DFT results

At the DFT (r2SCAN) level, MgMnRh4O8 [F-43m] (remark: doubtful: it includes the strain energy of another functional's geometry) shows an energy of mixing ΔE_mix (reference states: MgRh2O4 and MnRh2O4, both in space group Fd-3m) of 0.441 meV atom⁻¹.